Q: What does r²SCAN+SOC give for oxygen-site fluorine (F_O) (3-fold site) in SrCu2O3 (Cmmm, #65) (doped with 16.7% fluorine)?
A: The density of states within about 0.4 eV of the Fermi energy is 0.305 states/eV per atom.

Task: estimate the r2SCAN result for Mg2HfTiO6 (R3, #146).
Answer: atomic volume 11 A^3/atom

Task: estimate the r2SCAN result for the (110) Ti6C3N2 surface (C2/m, #12) (d_slab = 8.7 Å).
Answer: nearest-neighbor distance averaged over all atoms 2.005 Å, extent of the slab's atomic coordinates along the surface normal 7.674 Å and shortest nearest-neighbor distance 1.904 Å

Q: What does r2SCAN give for the neutral selenium vacancy (V_Se) (site 3 of 3) in Zn4SSe3 (Cm, #8) (supercell size: 32 atoms)?
A: The mean outward relaxation of the nearest neighbours around the defect is -0.281 Å and the max. displacement of host atoms is 0.647 Å.

Q: What does HSE06 give for aluminum-site tantalum (Ta_Al) in Ti4AlN3 MAX phase (doped with 25% tantalum) (remark: doubtful: the k-mesh, or the interpolation on it, may be too coarse)?
A: The net μ_spin per cell is 0.375 μ_B and the max. atomic spin moment m_s is 0.152 μ_B.

Q: What does PBEsol give for In2Te (C2/m)?
A: The unit-cell parameter a is 13.11 Å, the cell length b is 4.367 Å, the unit-cell edge length c is 6.502 Å, the mass density is 6.707 g cm⁻³, the nearest-neighbor distance averaged over all atoms is 3.057 Å and the lattice angle β of the conventional cell is 108.2 deg.
Experiment gives In2Te (phase not stated) a density of 6.47 g/cm³.

Q: What does HSE06 give for SrAg4Zn (P-6m2, #187)?
A: The atomic volume is 22 A^3/atom.

Task: estimate the optPBE-vdW result for Nb3Bi (Pm-3n).
Answer: density of states within about 0.4 eV of the Fermi energy 0.710 states/eV per atom

Q: What does PBEsol give for neutral antimony on the sulfur site (Sb_S) (next to 1 Cu and 1 S) in Rb2Ba3Cu2Sb2S10 (C2/m, #12) (supercell size: 38 atoms) (remark: doubtful: it relaxed to a cell whose proportions differ from the given one's by over 8%)?
A: The net μ_spin per cell is 0.998 μ_B and the max. atomic spin moment m_s is 0.188 μ_B.

Task: estimate the r2SCAN result for Au2Ag (Cmcm, #63).
Answer: density of states within about 0.2 eV of the Fermi energy 0.271 states/eV per atom

Q: What does r2SCAN give for MgZrGa2 (P4/mmm, #123)?
A: The density of states within about 0.4 eV of the Fermi energy is 0.296 states/eV per atom.

Q: What does r2SCAN give for neutral aluminum on the ruthenium site (Al_Ru) (site 1 of 2) in Ru2RhCo3Al6 (Pm, #6) (36-atom simulation cell, with respect to the elemental phases)?
A: The E_form is 1.4 eV.